Relaxed structures from a DFT study of the etch step (*N)3SiF + HCl(g) → (*N)2SiClF + *NH (HCl breaking the Si-N back bond) on β-Si3N4(10-10) with 4.5 NH2 and 4.5 NH per nm²

They can include metastable forms, forms that only their symmetry keeps from distorting, and reference structures, such as a clean host or a free molecule. Many lattices were held, and may come from another functional. Learned potentials proposed many of the starting structures, and made any amorphous part.

A slab (1 Cl, 1 F, 29 H, 53 N and 36 Si atoms), relaxed in r2SCAN+rVV10 with the first 48 atoms held:
120
Lattice="11.5584 0 0 -1.5723 11.451 0 0 0 22.5" pbc="T T F"
H 10.957 0.417 6
H 8.768 2.325 6
H 6.58 4.234 6
H 4.391 6.142 6
H 2.203 8.051 6
H 0.014 9.96 6
H 4.838 0.961 7.159
H 2.649 2.869 7.159
H 0.461 4.778 7.159
H 9.831 6.686 7.159
H 7.642 8.595 7.159
H 5.454 10.504 7.159
Si 10.872 0.317 7.477
Si 8.683 2.225 7.477
Si 6.495 4.134 7.477
Si 4.306 6.042 7.477
Si 2.118 7.951 7.477
Si -0.071 9.859 7.477
N 5.232 0.477 7.955
N 9.247 0.663 7.975
N 3.044 2.386 7.955
N 7.058 2.571 7.975
N 0.855 4.294 7.955
N 4.87 4.48 7.975
N 10.225 6.203 7.955
N 2.681 6.388 7.975
N 8.037 8.111 7.955
N 0.493 8.297 7.975
N 5.848 10.02 7.955
N 9.863 10.205 7.975
N 0.355 1.511 8.179
N 9.725 3.42 8.179
N 7.536 5.328 8.179
N 5.348 7.237 8.179
N 3.159 9.145 8.179
N 0.971 11.054 8.179
Si 1.998 1.187 8.629
Si -0.191 3.095 8.629
Si 9.18 5.003 8.629
Si 6.991 6.912 8.629
Si 4.803 8.82 8.629
Si 2.614 10.729 8.629
Si 6.138 1.516 8.997
Si 3.95 3.425 8.997
Si 1.761 5.333 8.997
Si -0.427 7.242 8.997
Si 8.943 9.15 8.997
Si 6.754 11.059 8.997
N 7.254 0.601 9.947
N 5.061 2.508 9.945
N 2.87 4.414 9.945
N 7.87 10.142 9.947
N 0.688 6.335 9.952
N 10.066 8.234 9.956
N 2.752 10.829 10.348
N 2.125 1.282 10.35
N -0.076 3.167 10.356
N 9.294 5.081 10.354
N 7.105 6.99 10.356
N 4.937 8.91 10.35
Si 3.254 0.374 11.29
Si 1.044 2.25 11.313
Si 10.404 4.148 11.307
Si 8.215 6.058 11.306
Si 6.04 7.983 11.31
Si 3.876 9.91 11.291
Si 7.387 0.738 11.678
Si 5.188 2.642 11.674
Si 2.994 4.531 11.672
Si 0.801 6.419 11.676
Si 10.152 8.341 11.683
Si 7.982 10.278 11.677
N 6.818 2.31 12.144
N 4.629 4.219 12.141
N 2.434 6.107 12.147
N 9.022 0.404 12.156
N 0.234 7.992 12.245
N 9.614 9.915 12.158
N 4.146 1.429 12.299
N 1.949 3.328 12.29
N -0.248 5.225 12.287
N 9.111 7.137 12.295
N 2.953 8.847 12.309
N 6.936 9.064 12.298
N 0.765 10.76 12.309
N 4.763 10.975 12.299
N 0.164 1.201 12.376
N 9.513 3.122 12.368
N 7.324 5.035 12.376
N 5.135 6.955 12.379
Si 3.5 7.279 12.827
Si 1.348 9.223 12.76
Si -0.864 11.082 12.829
Si 10.098 1.575 12.9
Si 7.894 3.462 12.862
Si 5.699 5.375 12.859
H 4.461 1.014 13.167
H 2.154 2.994 13.223
H -0.05 4.879 13.218
H 9.309 6.785 13.223
H 7.221 8.671 13.185
H 5.078 10.558 13.167
H -0.247 7.356 14.082
F 1.335 9.157 14.368
N 3.356 7.064 14.534
N -0.954 10.846 14.536
N 10.151 1.521 14.601
N 7.856 3.21 14.56
N 5.637 5.138 14.566
H -1.25 9.929 14.845
H 2.411 6.972 14.887
H 10.75 0.791 14.977
H 6.97 3.447 14.993
H 4.745 5.434 14.957
H 9.267 1.594 15.086
H 8.62 3.624 15.082
H 6.374 5.611 15.077
H 3.838 7.741 15.114
H -0.15 11.122 15.084
Cl -0.628 6.897 15.255

A slab (1 Cl, 1 F, 29 H, 53 N and 36 Si atoms), relaxed in r2SCAN+rVV10 with the first 48 atoms held:
120
Lattice="11.5584 0 0 -1.5723 11.451 0 0 0 22.5" pbc="T T F"
H 10.957 0.417 6
H 8.768 2.325 6
H 6.58 4.234 6
H 4.391 6.142 6
H 2.203 8.051 6
H 0.014 9.96 6
H 4.838 0.961 7.159
H 2.649 2.869 7.159
H 0.461 4.778 7.159
H 9.831 6.686 7.159
H 7.642 8.595 7.159
H 5.454 10.504 7.159
Si 10.872 0.317 7.477
Si 8.683 2.225 7.477
Si 6.495 4.134 7.477
Si 4.306 6.042 7.477
Si 2.118 7.951 7.477
Si -0.071 9.859 7.477
N 5.232 0.477 7.955
N 9.247 0.663 7.975
N 3.044 2.386 7.955
N 7.058 2.571 7.975
N 0.855 4.294 7.955
N 4.87 4.48 7.975
N 10.225 6.203 7.955
N 2.681 6.388 7.975
N 8.037 8.111 7.955
N 0.493 8.297 7.975
N 5.848 10.02 7.955
N 9.863 10.205 7.975
N 0.355 1.511 8.179
N 9.725 3.42 8.179
N 7.536 5.328 8.179
N 5.348 7.237 8.179
N 3.159 9.145 8.179
N 0.971 11.054 8.179
Si 1.998 1.187 8.629
Si -0.191 3.095 8.629
Si 9.18 5.003 8.629
Si 6.991 6.912 8.629
Si 4.803 8.82 8.629
Si 2.614 10.729 8.629
Si 6.138 1.516 8.997
Si 3.95 3.425 8.997
Si 1.761 5.333 8.997
Si -0.427 7.242 8.997
Si 8.943 9.15 8.997
Si 6.754 11.059 8.997
N 7.253 0.6 9.95
N 5.061 2.507 9.948
N 2.87 4.41 9.944
N 7.869 10.138 9.947
N 0.694 6.347 9.96
N 10.083 8.242 9.96
N 2.119 1.289 10.349
N 4.933 8.909 10.349
N 2.752 10.834 10.345
N -0.086 3.171 10.357
N 9.275 5.07 10.351
N 7.097 6.988 10.356
Si 3.254 0.383 11.283
Si 1.04 2.255 11.317
Si 10.391 4.142 11.312
Si 8.204 6.05 11.308
Si 6.037 7.983 11.314
Si 3.878 9.916 11.284
Si 7.385 0.74 11.683
Si 5.191 2.644 11.678
Si 3.003 4.524 11.671
Si 0.811 6.371 11.678
Si 10.1 8.348 11.678
Si 7.973 10.285 11.678
N 4.636 4.223 12.143
N 2.442 6.102 12.134
N 9.609 9.922 12.147
N 9.021 0.409 12.156
N 6.818 2.31 12.156
N 4.151 1.428 12.289
N 1.955 3.329 12.276
N -0.258 5.219 12.279
N 9.104 7.129 12.286
N 2.944 8.847 12.293
N 6.936 9.065 12.295
N 0.756 10.756 12.286
N 4.764 10.972 12.297
N 0.161 1.207 12.384
N 9.505 3.126 12.382
N 7.316 5.037 12.383
N 5.128 6.964 12.388
N 0.208 7.964 12.373
Si 3.491 7.278 12.833
Si 1.383 9.272 12.808
Si -0.873 11.086 12.835
Si 10.094 1.58 12.914
Si 7.886 3.467 12.878
Si 5.696 5.383 12.873
H 4.371 1.085 13.215
H 7.184 8.705 13.208
H 5.044 10.575 13.184
H 1.909 3.197 13.277
H -0.42 5.221 13.284
H 9.263 6.879 13.263
H -0.129 7.591 13.405
F 1.387 9.238 14.399
N 3.286 7.059 14.524
N -0.977 10.81 14.525
N 10.139 1.514 14.61
N 7.852 3.232 14.577
N 5.631 5.159 14.579
H 2.337 6.878 14.838
H -1.172 9.856 14.815
H 10.681 0.747 14.995
H 6.952 3.433 15
H 4.746 5.466 14.977
Cl -0.722 6.978 14.99
H 9.264 1.667 15.094
H 8.579 3.722 15.089
H 6.384 5.609 15.088
H 3.697 7.747 15.143
H -0.241 11.177 15.114

A slab (1 Cl, 1 F, 29 H, 53 N and 36 Si atoms), relaxed in r2SCAN+rVV10 with the first 48 atoms held:
120
Lattice="11.5584 0 0 -1.5723 11.451 0 0 0 22.5" pbc="T T F"
H 10.957 0.417 6
H 8.768 2.325 6
H 6.58 4.234 6
H 4.391 6.142 6
H 2.203 8.051 6
H 0.014 9.96 6
H 4.838 0.961 7.159
H 2.649 2.869 7.159
H 0.461 4.778 7.159
H 9.831 6.686 7.159
H 7.642 8.595 7.159
H 5.454 10.504 7.159
Si 10.872 0.317 7.477
Si 8.683 2.225 7.477
Si 6.495 4.134 7.477
Si 4.306 6.042 7.477
Si 2.118 7.951 7.477
Si -0.071 9.859 7.477
N 5.232 0.477 7.955
N 9.247 0.663 7.975
N 3.044 2.386 7.955
N 7.058 2.571 7.975
N 0.855 4.294 7.955
N 4.87 4.48 7.975
N 10.225 6.203 7.955
N 2.681 6.388 7.975
N 8.037 8.111 7.955
N 0.493 8.297 7.975
N 5.848 10.02 7.955
N 9.863 10.205 7.975
N 0.355 1.511 8.179
N 9.725 3.42 8.179
N 7.536 5.328 8.179
N 5.348 7.237 8.179
N 3.159 9.145 8.179
N 0.971 11.054 8.179
Si 1.998 1.187 8.629
Si -0.191 3.095 8.629
Si 9.18 5.003 8.629
Si 6.991 6.912 8.629
Si 4.803 8.82 8.629
Si 2.614 10.729 8.629
Si 6.138 1.516 8.997
Si 3.95 3.425 8.997
Si 1.761 5.333 8.997
Si -0.427 7.242 8.997
Si 8.943 9.15 8.997
Si 6.754 11.059 8.997
N 7.257 0.602 9.941
N 5.064 2.51 9.94
N 2.873 4.417 9.943
N 0.688 6.333 9.939
N 10.061 8.234 9.938
N 7.87 10.143 9.944
N 2.109 1.244 10.365
N -0.065 3.168 10.359
N 9.308 5.097 10.359
N 7.104 7.003 10.357
N 4.904 8.894 10.365
N 2.728 10.803 10.368
Si 3.263 0.383 11.318
Si 1.053 2.252 11.322
Si 10.415 4.156 11.309
Si 8.214 6.073 11.307
Si 6.046 7.997 11.322
Si 3.89 9.924 11.319
Si 7.415 0.763 11.664
Si 5.213 2.667 11.661
Si 3.011 4.558 11.665
Si 0.803 6.422 11.653
Si 10.135 8.342 11.654
Si 8.005 10.297 11.671
N 9.05 0.425 12.14
N 6.843 2.333 12.125
N 4.643 4.241 12.137
N 2.448 6.148 12.123
N 9.652 9.935 12.129
N 0.176 7.945 12.174
N 4.167 1.471 12.277
N 1.96 3.35 12.294
N -0.22 5.205 12.318
N 9.089 7.148 12.323
N 6.969 9.076 12.284
N 4.8 11.009 12.267
N 0.185 1.213 12.4
N 9.524 3.132 12.364
N 7.33 5.039 12.362
N 5.146 6.974 12.398
N 3.053 8.952 12.54
N 0.853 10.854 12.526
Si 10.113 1.59 12.903
Si 7.908 3.477 12.854
Si 5.715 5.392 12.862
Si 3.507 7.301 12.864
Si -0.843 11.087 12.863
H 0.202 4.683 13.078
H 9.549 6.619 13.058
H 4.324 1.188 13.235
H 2.251 2.953 13.179
H 0.12 7.874 13.192
H 7.216 8.704 13.192
H 4.912 10.754 13.239
Si 1.91 9.859 13.444
F 2.753 10.864 14.39
N 3.411 6.923 14.546
N 10.119 1.57 14.609
N 7.857 3.228 14.555
N 5.688 5.126 14.568
N -1.103 10.892 14.556
H 2.488 6.72 14.899
H -1.369 9.971 14.869
H 10.635 0.784 14.99
H 9.214 1.691 15.044
H 6.961 3.466 14.969
H 4.805 5.43 14.97
Cl 1.036 8.796 15.021
H 8.606 3.661 15.082
H 6.442 5.588 15.065
H 3.863 7.566 15.187
H -0.425 11.28 15.199

A slab (1 Cl, 1 F, 29 H, 53 N and 36 Si atoms), relaxed in r2SCAN+rVV10 with the first 48 atoms held:
120
Lattice="11.5584 0 0 -1.5723 11.451 0 0 0 22.5" pbc="T T F"
H 10.957 0.417 6
H 8.768 2.325 6
H 6.58 4.234 6
H 4.391 6.142 6
H 2.203 8.051 6
H 0.014 9.96 6
H 4.838 0.961 7.159
H 2.649 2.869 7.159
H 0.461 4.778 7.159
H 9.831 6.686 7.159
H 7.642 8.595 7.159
H 5.454 10.504 7.159
Si 10.872 0.317 7.477
Si 8.683 2.225 7.477
Si 6.495 4.134 7.477
Si 4.306 6.042 7.477
Si 2.118 7.951 7.477
Si -0.071 9.859 7.477
N 5.232 0.477 7.955
N 9.247 0.663 7.975
N 3.044 2.386 7.955
N 7.058 2.571 7.975
N 0.855 4.294 7.955
N 4.87 4.48 7.975
N 10.225 6.203 7.955
N 2.681 6.388 7.975
N 8.037 8.111 7.955
N 0.493 8.297 7.975
N 5.848 10.02 7.955
N 9.863 10.205 7.975
N 0.355 1.511 8.179
N 9.725 3.42 8.179
N 7.536 5.328 8.179
N 5.348 7.237 8.179
N 3.159 9.145 8.179
N 0.971 11.054 8.179
Si 1.998 1.187 8.629
Si -0.191 3.095 8.629
Si 9.18 5.003 8.629
Si 6.991 6.912 8.629
Si 4.803 8.82 8.629
Si 2.614 10.729 8.629
Si 6.138 1.516 8.997
Si 3.95 3.425 8.997
Si 1.761 5.333 8.997
Si -0.427 7.242 8.997
Si 8.943 9.15 8.997
Si 6.754 11.059 8.997
N 7.249 0.598 9.944
N 5.061 2.508 9.946
N 2.871 4.414 9.944
N 0.687 6.332 9.949
N 7.87 10.141 9.948
N 10.066 8.236 9.958
N 2.124 1.276 10.352
N -0.073 3.173 10.355
N 9.293 5.079 10.356
N 7.104 6.986 10.358
N 4.939 8.908 10.352
N 2.749 10.824 10.351
Si 3.252 0.368 11.296
Si 1.048 2.254 11.31
Si 10.41 4.152 11.307
Si 8.224 6.064 11.31
Si 6.047 7.985 11.314
Si 3.876 9.906 11.291
Si 7.375 0.735 11.67
Si 5.189 2.643 11.673
Si 2.997 4.531 11.671
Si 0.804 6.424 11.671
Si 10.159 8.363 11.688
Si 7.996 10.276 11.677
N 9.007 0.401 12.137
N 6.822 2.312 12.141
N 4.634 4.221 12.143
N 2.437 6.107 12.139
N 0.24 7.994 12.236
N 9.631 9.942 12.168
N 4.146 1.431 12.296
N 1.956 3.325 12.296
N -0.24 5.227 12.282
N 9.121 7.149 12.29
N 2.96 8.843 12.314
N 6.946 9.066 12.299
N 0.772 10.754 12.323
N 4.759 10.973 12.3
N 0.153 1.212 12.36
N 9.526 3.124 12.383
N 7.338 5.039 12.39
N 5.142 6.957 12.386
Si 3.503 7.274 12.828
Si 1.354 9.217 12.752
Si 10.089 1.546 12.854
Si 7.898 3.459 12.862
Si 5.706 5.376 12.863
Si -0.841 11.115 12.879
H 4.417 1.044 13.191
H 2.228 2.935 13.189
H -0.047 4.894 13.217
H 9.273 6.835 13.241
H 7.219 8.69 13.197
H 5.078 10.56 13.167
H -0.242 7.325 14.103
F 1.335 9.132 14.366
N 10.064 1.248 14.547
N 3.345 7.045 14.531
N 7.846 3.187 14.565
N 5.641 5.136 14.571
N -0.749 11.031 14.582
H 2.398 6.913 14.867
H 9.175 1.478 14.981
H 6.937 3.404 14.965
H 4.747 5.434 14.956
H -0.072 10.416 15.005
H 10.82 1.668 15.075
H 8.556 3.685 15.092
H 6.375 5.615 15.082
H 3.791 7.736 15.125
H 9.939 11.062 15.093
Cl -0.563 6.795 15.261

A slab (1 Cl, 1 F, 29 H, 53 N and 36 Si atoms), relaxed in r2SCAN+rVV10 with the first 48 atoms held:
120
Lattice="11.5584 0 0 -1.5723 11.451 0 0 0 22.5" pbc="T T F"
H 10.957 0.417 6
H 8.768 2.325 6
H 6.58 4.234 6
H 4.391 6.142 6
H 2.203 8.051 6
H 0.014 9.96 6
H 4.838 0.961 7.159
H 2.649 2.869 7.159
H 0.461 4.778 7.159
H 9.831 6.686 7.159
H 7.642 8.595 7.159
H 5.454 10.504 7.159
Si 10.872 0.317 7.477
Si 8.683 2.225 7.477
Si 6.495 4.134 7.477
Si 4.306 6.042 7.477
Si 2.118 7.951 7.477
Si -0.071 9.859 7.477
N 5.232 0.477 7.955
N 9.247 0.663 7.975
N 3.044 2.386 7.955
N 7.058 2.571 7.975
N 0.855 4.294 7.955
N 4.87 4.48 7.975
N 10.225 6.203 7.955
N 2.681 6.388 7.975
N 8.037 8.111 7.955
N 0.493 8.297 7.975
N 5.848 10.02 7.955
N 9.863 10.205 7.975
N 0.355 1.511 8.179
N 9.725 3.42 8.179
N 7.536 5.328 8.179
N 5.348 7.237 8.179
N 3.159 9.145 8.179
N 0.971 11.054 8.179
Si 1.998 1.187 8.629
Si -0.191 3.095 8.629
Si 9.18 5.003 8.629
Si 6.991 6.912 8.629
Si 4.803 8.82 8.629
Si 2.614 10.729 8.629
Si 6.138 1.516 8.997
Si 3.95 3.425 8.997
Si 1.761 5.333 8.997
Si -0.427 7.242 8.997
Si 8.943 9.15 8.997
Si 6.754 11.059 8.997
N 7.254 0.601 9.948
N 5.061 2.509 9.946
N 2.87 4.414 9.945
N 7.869 10.141 9.948
N 0.687 6.334 9.952
N 10.065 8.234 9.956
N 2.752 10.827 10.349
N 2.125 1.28 10.351
N -0.076 3.165 10.356
N 9.294 5.079 10.354
N 7.104 6.988 10.356
N 4.935 8.908 10.351
Si 3.252 0.37 11.291
Si 1.042 2.246 11.313
Si 10.403 4.145 11.307
Si 8.214 6.055 11.305
Si 6.038 7.979 11.31
Si 3.873 9.906 11.291
Si 7.383 0.733 11.68
Si 5.185 2.639 11.675
Si 2.992 4.527 11.672
Si 0.799 6.416 11.676
Si 10.15 8.338 11.684
Si 7.98 10.275 11.677
N 6.814 2.304 12.148
N 4.626 4.215 12.146
N 2.43 6.101 12.146
N 9.018 0.399 12.159
N 0.231 7.988 12.246
N 9.611 9.911 12.16
N 4.145 1.424 12.304
N 1.948 3.323 12.293
N -0.25 5.221 12.288
N 9.109 7.133 12.296
N 2.95 8.841 12.308
N 6.933 9.061 12.3
N 0.763 10.755 12.309
N 4.76 10.968 12.305
N 0.161 1.195 12.373
N 9.51 3.118 12.366
N 7.322 5.03 12.373
N 5.131 6.951 12.377
Si 3.496 7.274 12.826
Si 1.346 9.219 12.761
Si -0.866 11.078 12.829
Si 10.096 1.57 12.899
Si 7.891 3.457 12.86
Si 5.698 5.372 12.86
H 4.497 0.983 13.145
H 5.113 10.522 13.143
H 2.184 2.966 13.21
H -0.025 4.856 13.205
H 9.325 6.765 13.215
H 7.237 8.654 13.176
H -0.25 7.347 14.091
F 1.335 9.152 14.37
N 3.346 7.056 14.532
N -0.953 10.841 14.535
N 10.153 1.518 14.6
N 7.855 3.208 14.559
N 5.646 5.148 14.569
H -1.271 9.934 14.849
H 2.401 6.933 14.875
H 10.755 0.792 14.977
H 6.962 3.427 14.988
H 4.764 5.465 14.965
H 9.274 1.602 15.09
H 8.604 3.652 15.079
H 6.402 5.606 15.068
H 3.798 7.751 15.115
H -0.144 11.104 15.083
Cl -0.627 6.88 15.262

A slab (1 Cl, 1 F, 29 H, 53 N and 36 Si atoms), relaxed in r2SCAN+rVV10 with the first 48 atoms held:
120
Lattice="11.5584 0 0 -1.5723 11.451 0 0 0 22.5" pbc="T T F"
H 10.957 0.417 6
H 8.768 2.325 6
H 6.58 4.234 6
H 4.391 6.142 6
H 2.203 8.051 6
H 0.014 9.96 6
H 4.838 0.961 7.159
H 2.649 2.869 7.159
H 0.461 4.778 7.159
H 9.831 6.686 7.159
H 7.642 8.595 7.159
H 5.454 10.504 7.159
Si 10.872 0.317 7.477
Si 8.683 2.225 7.477
Si 6.495 4.134 7.477
Si 4.306 6.042 7.477
Si 2.118 7.951 7.477
Si -0.071 9.859 7.477
N 5.232 0.477 7.955
N 9.247 0.663 7.975
N 3.044 2.386 7.955
N 7.058 2.571 7.975
N 0.855 4.294 7.955
N 4.87 4.48 7.975
N 10.225 6.203 7.955
N 2.681 6.388 7.975
N 8.037 8.111 7.955
N 0.493 8.297 7.975
N 5.848 10.02 7.955
N 9.863 10.205 7.975
N 0.355 1.511 8.179
N 9.725 3.42 8.179
N 7.536 5.328 8.179
N 5.348 7.237 8.179
N 3.159 9.145 8.179
N 0.971 11.054 8.179
Si 1.998 1.187 8.629
Si -0.191 3.095 8.629
Si 9.18 5.003 8.629
Si 6.991 6.912 8.629
Si 4.803 8.82 8.629
Si 2.614 10.729 8.629
Si 6.138 1.516 8.997
Si 3.95 3.425 8.997
Si 1.761 5.333 8.997
Si -0.427 7.242 8.997
Si 8.943 9.15 8.997
Si 6.754 11.059 8.997
N 7.248 0.598 9.948
N 5.062 2.505 9.943
N 2.872 4.418 9.945
N 7.869 10.139 9.95
N 0.692 6.334 9.954
N 10.063 8.234 9.956
N 2.746 10.825 10.35
N 2.125 1.281 10.351
N -0.071 3.178 10.354
N 9.294 5.083 10.356
N 7.106 6.989 10.353
N 4.932 8.906 10.351
Si 3.244 0.365 11.293
Si 1.044 2.257 11.308
Si 10.412 4.159 11.308
Si 8.22 6.067 11.308
Si 6.045 7.981 11.308
Si 3.869 9.904 11.29
Si 7.373 0.728 11.676
Si 5.185 2.624 11.668
Si 2.99 4.537 11.671
Si 0.819 6.426 11.682
Si 10.154 8.357 11.686
Si 7.991 10.271 11.68
N 9.003 0.396 12.144
N 4.623 4.194 12.131
N 6.817 2.305 12.153
N 2.457 6.115 12.169
N 0.234 7.992 12.224
N 9.626 9.936 12.17
N 4.139 1.42 12.307
N 1.954 3.323 12.299
N -0.227 5.224 12.286
N 9.118 7.143 12.287
N 2.94 8.846 12.302
N 6.937 9.064 12.291
N 0.758 10.753 12.313
N 4.749 10.972 12.301
N 0.145 1.211 12.351
N 9.519 3.125 12.37
N 7.32 5.042 12.382
N 5.144 6.936 12.361
Si 1.336 9.215 12.731
Si 10.084 1.55 12.848
Si 5.68 5.361 12.822
Si 7.895 3.467 12.859
Si 3.527 7.313 12.863
Si -0.85 11.116 12.875
H 4.49 0.97 13.143
H 2.279 2.888 13.154
H -0.02 4.876 13.213
H 7.123 8.747 13.234
H 5.031 10.571 13.187
H 9.227 6.868 13.255
H -0.284 7.316 14.174
F 1.302 9.131 14.351
N 10.064 1.272 14.544
N 5.499 5.082 14.516
N 7.875 3.234 14.57
N 3.506 7.408 14.571
N -0.756 11.049 14.579
H 4.68 4.601 14.854
H 9.178 1.502 14.983
H 6.997 3.53 14.985
H 8.628 3.718 15.048
H 2.728 7.866 15.023
H -0.101 10.413 15.004
H 10.822 1.697 15.065
H 3.829 6.619 15.106
H 9.928 11.093 15.084
H 5.888 5.706 15.209
Cl -0.718 6.843 15.311

A slab (1 Cl, 1 F, 29 H, 53 N and 36 Si atoms), relaxed in r2SCAN+rVV10 with the first 48 atoms held:
120
Lattice="11.5584 0 0 -1.5723 11.451 0 0 0 22.5" pbc="T T F"
H 10.957 0.417 6
H 8.768 2.325 6
H 6.58 4.234 6
H 4.391 6.142 6
H 2.203 8.051 6
H 0.014 9.96 6
H 4.838 0.961 7.159
H 2.649 2.869 7.159
H 0.461 4.778 7.159
H 9.831 6.686 7.159
H 7.642 8.595 7.159
H 5.454 10.504 7.159
Si 10.872 0.317 7.477
Si 8.683 2.225 7.477
Si 6.495 4.134 7.477
Si 4.306 6.042 7.477
Si 2.118 7.951 7.477
Si -0.071 9.859 7.477
N 5.232 0.477 7.955
N 9.247 0.663 7.975
N 3.044 2.386 7.955
N 7.058 2.571 7.975
N 0.855 4.294 7.955
N 4.87 4.48 7.975
N 10.225 6.203 7.955
N 2.681 6.388 7.975
N 8.037 8.111 7.955
N 0.493 8.297 7.975
N 5.848 10.02 7.955
N 9.863 10.205 7.975
N 0.355 1.511 8.179
N 9.725 3.42 8.179
N 7.536 5.328 8.179
N 5.348 7.237 8.179
N 3.159 9.145 8.179
N 0.971 11.054 8.179
Si 1.998 1.187 8.629
Si -0.191 3.095 8.629
Si 9.18 5.003 8.629
Si 6.991 6.912 8.629
Si 4.803 8.82 8.629
Si 2.614 10.729 8.629
Si 6.138 1.516 8.997
Si 3.95 3.425 8.997
Si 1.761 5.333 8.997
Si -0.427 7.242 8.997
Si 8.943 9.15 8.997
Si 6.754 11.059 8.997
N 7.254 0.601 9.946
N 5.061 2.508 9.943
N 2.872 4.414 9.942
N 0.683 6.323 9.945
N 10.058 8.232 9.946
N 7.869 10.144 9.945
N 2.126 1.277 10.355
N -0.072 3.169 10.359
N 9.297 5.081 10.357
N 7.111 6.992 10.361
N 4.938 8.91 10.356
N 2.75 10.823 10.356
Si 3.26 0.378 11.299
Si 1.05 2.254 11.316
Si 10.413 4.155 11.311
Si 8.229 6.067 11.313
Si 6.047 7.986 11.315
Si 3.882 9.914 11.3
Si 7.394 0.744 11.674
Si 5.195 2.649 11.669
Si 3 4.537 11.666
Si 0.804 6.434 11.667
Si 10.168 8.35 11.67
Si 7.989 10.283 11.672
N 6.826 2.318 12.133
N 4.637 4.226 12.136
N 2.44 6.115 12.132
N 9.624 9.926 12.142
N 9.029 0.411 12.153
N 0.26 8.023 12.154
N 4.159 1.435 12.302
N 1.959 3.332 12.291
N -0.243 5.241 12.29
N 9.133 7.145 12.304
N 2.969 8.86 12.343
N 6.95 9.065 12.305
N 0.781 10.777 12.348
N 4.776 10.979 12.304
N 0.172 1.207 12.386
N 9.523 3.13 12.376
N 7.336 5.041 12.385
N 5.141 6.96 12.388
Si 1.344 9.215 12.733
Si 3.503 7.278 12.83
Si -0.86 11.084 12.835
Si 10.105 1.579 12.901
Si 7.9 3.464 12.861
Si 5.708 5.379 12.861
H 7.303 8.624 13.146
H 4.499 1.002 13.152
H 2.195 2.977 13.208
H -0.034 4.899 13.22
H 9.448 6.739 13.178
H 5.123 10.545 13.151
F 1.287 9.092 14.363
N 3.333 7.03 14.53
N -0.965 10.821 14.536
N 10.152 1.521 14.604
N 7.846 3.189 14.556
N 5.643 5.136 14.569
H 2.406 6.783 14.851
H 10.121 9.987 14.853
H 10.775 0.816 14.984
H 6.953 3.424 14.978
H 4.756 5.45 14.956
H 0.142 7.942 15.033
H 9.265 1.568 15.087
H 8.601 3.601 15.091
H 6.386 5.602 15.078
H 3.714 7.737 15.147
H -0.157 11.003 15.114
Cl -0.6 7.024 15.579

A slab (1 Cl, 1 F, 29 H, 53 N and 36 Si atoms), relaxed in r2SCAN+rVV10 with the first 48 atoms held:
120
Lattice="11.5584 0 0 -1.5723 11.451 0 0 0 22.5" pbc="T T F"
H 10.957 0.417 6
H 8.768 2.325 6
H 6.58 4.234 6
H 4.391 6.142 6
H 2.203 8.051 6
H 0.014 9.96 6
H 4.838 0.961 7.159
H 2.649 2.869 7.159
H 0.461 4.778 7.159
H 9.831 6.686 7.159
H 7.642 8.595 7.159
H 5.454 10.504 7.159
Si 10.872 0.317 7.477
Si 8.683 2.225 7.477
Si 6.495 4.134 7.477
Si 4.306 6.042 7.477
Si 2.118 7.951 7.477
Si -0.071 9.859 7.477
N 5.232 0.477 7.955
N 9.247 0.663 7.975
N 3.044 2.386 7.955
N 7.058 2.571 7.975
N 0.855 4.294 7.955
N 4.87 4.48 7.975
N 10.225 6.203 7.955
N 2.681 6.388 7.975
N 8.037 8.111 7.955
N 0.493 8.297 7.975
N 5.848 10.02 7.955
N 9.863 10.205 7.975
N 0.355 1.511 8.179
N 9.725 3.42 8.179
N 7.536 5.328 8.179
N 5.348 7.237 8.179
N 3.159 9.145 8.179
N 0.971 11.054 8.179
Si 1.998 1.187 8.629
Si -0.191 3.095 8.629
Si 9.18 5.003 8.629
Si 6.991 6.912 8.629
Si 4.803 8.82 8.629
Si 2.614 10.729 8.629
Si 6.138 1.516 8.997
Si 3.95 3.425 8.997
Si 1.761 5.333 8.997
Si -0.427 7.242 8.997
Si 8.943 9.15 8.997
Si 6.754 11.059 8.997
N 7.257 0.602 9.94
N 5.064 2.51 9.94
N 2.874 4.417 9.943
N 0.688 6.332 9.939
N 10.06 8.233 9.938
N 7.87 10.143 9.944
N 2.108 1.243 10.365
N -0.066 3.167 10.36
N 9.309 5.097 10.36
N 7.103 7.001 10.357
N 4.906 8.894 10.365
N 2.728 10.802 10.368
Si 3.262 0.381 11.318
Si 1.052 2.25 11.323
Si 10.414 4.155 11.31
Si 8.214 6.072 11.307
Si 6.046 7.996 11.323
Si 3.891 9.923 11.32
Si 7.415 0.761 11.664
Si 5.212 2.665 11.661
Si 3.012 4.557 11.666
Si 0.803 6.42 11.653
Si 10.135 8.341 11.654
Si 8.006 10.296 11.67
N 9.051 0.424 12.14
N 6.842 2.33 12.126
N 4.643 4.239 12.14
N 2.448 6.146 12.122
N 9.653 9.935 12.126
N 0.176 7.943 12.172
N 4.167 1.469 12.276
N 1.961 3.349 12.295
N -0.218 5.202 12.321
N 9.09 7.146 12.326
N 6.976 9.071 12.286
N 4.804 11.005 12.268
N 0.184 1.213 12.403
N 9.523 3.131 12.367
N 7.329 5.037 12.361
N 5.145 6.973 12.397
N 3.053 8.951 12.54
N 0.852 10.853 12.527
Si 10.112 1.589 12.905
Si 7.906 3.475 12.854
Si 5.715 5.392 12.862
Si 3.506 7.3 12.865
Si -0.844 11.086 12.865
H 9.57 6.604 13.04
H 0.222 4.668 13.062
H 4.322 1.188 13.235
H 2.26 2.947 13.174
H 0.125 7.877 13.191
H 7.263 8.67 13.17
H 4.927 10.741 13.235
Si 1.912 9.86 13.445
F 2.758 10.866 14.386
N 3.404 6.923 14.547
N 10.11 1.57 14.611
N 7.847 3.231 14.555
N 5.689 5.139 14.57
N -1.114 10.889 14.555
H 2.482 6.701 14.892
H 10.183 9.966 14.866
H 10.61 0.776 14.995
H 9.202 1.702 15.037
H 6.949 3.475 14.96
H 4.808 5.451 14.97
Cl 1.036 8.801 15.021
H 8.59 3.676 15.081
H 6.445 5.606 15.059
H 3.841 7.568 15.194
H -0.444 11.281 15.204
